* NiAuS2 [P6_3/mmc]: r²SCAN net spin moment 0.0 Bohr magnetons per atom
* NbVCl6 [P-31m]: r²SCAN+U+rVV10 Nb–Cl nearest-neighbor distance 2.42 Å, V–Cl nearest-neighbor distance 2.47 Å
* BaSr5Pt3 [P2/m]: r²SCAN E_form -0.7 eV atom⁻¹
* Ta4Rh5Ir [P-1]: r²SCAN density of states at the Fermi level with spin-orbit coupling 0.71 per eV per atom, atomization energy per atom with SOC 6.86 eV atom⁻¹